Computed values

At the DFT-LDA level, FeSi-type ruthenium monosilicide(001) surface (4.7 Å film) (remark: doubtful: it includes the strain energy of another functional's geometry) shows an E_surf of 2.43 J/m².
According to GGA-PBEsol, PbZnS₂(112̄0) surface [R3m, No. 160] (3.9 Å film) has an E_surf of 0.30 J/m².
At the MACE-MPA-0 (machine-learned potential) level, Sr₃CrN₃(0001) surface [P6₃/m, No. 176] (10.5 Å film) shows an E_surf of 0.54 J/m².
At the GGA-PBEsol level, the (010) surface of LaTaO₄ (lanthanum orthotantalate) [P2/c, No. 13] (11.3 Å film) shows an E_surf of 0.65 J/m².
According to r2SCAN+rVV10, the (101̄1) surface of Ni₃S₂ (trinickel disulphide) [R32, No. 155] (4.1 Å film) (remark: doubtful: it includes the strain energy of another functional's geometry) has an E_surf of 1.10 J/m².
At the GGA-PBE level, the (100) surface of HfCoNiSi2 [I-4m2] (7.4 Å film) (remark: doubtful: it includes the strain energy of another functional's geometry) shows an E_surf of 2.42 J/m².
At the SevenNet-l3i5 (machine-learned potential) level, the (110) surface of Li3In [Fm-3m] (9.4 Å film) shows an E_surf of 0.48 J/m².
According to GGA-PBEsol, Y₂Sc₂AlPN₄(010) surface [Imm2, No. 44] (6.8 Å film) has an E_surf of 1.17 J/m².
At the PET-OMat-S (machine-learned potential) level, the (110) surface of TaW3 [Fm-3m] (6.7 Å film) shows an E_surf of 3.08 J/m².
At the GGA-PBEsol level, the (001) surface of Ag (metallic silver) [Fm3̄m, No. 225] (8.1 Å film) shows an E_surf of 1.11 J/m². Experimentally, Ag (Fm-3m) has a mean surface energy of 1.1 J/m² (at the melting point).
At the MACE-MPA-0 (machine-learned potential) level, the (110) surface of NbC (columbium carbide) [F4̄3m, No. 216] (10.2 Å film) shows an E_surf of 1.78 J/m². As measured, NbC (Fm-3m) has a mean surface energy of 2.35 J/m².
At the MACE-MPA-0 (machine-learned potential) level, MgCd₂SeTe₂(112̄0) surface [P3m1, No. 156] (6.7 Å film) shows an E_surf of 0.22 J/m².